Simulation summary

Crystal; System; Method; Remark; 1σ width of the In 3d core-level shift (CLS) distribution for the 4 sites where that species is In [eV]; 1σ width of the Zn 2p core-level shift (CLS) distribution for the 11 sites where that species is Zn [eV]
amorphous In-Ga-Zn oxide (In:Ga:Zn = 1:1:4); metal atom (of those within 4 Å) whose 1s level changes most at an O vacancy (charge +2); LAK ΔSCF on r2SCAN geometries; "not checked against measurements; a learned potential made the glass; some sites include a lasting rearrangement of the glass"; 0.11; 0.34